Calculated properties

compound	space group	functional	remark	formation energy per atom [eV per atom]
TaSe<sub>3</sub>	P2<sub>1</sub>/m	DFT (LDA)	doubtful: it includes the strain energy of another functional's geometry	-0.67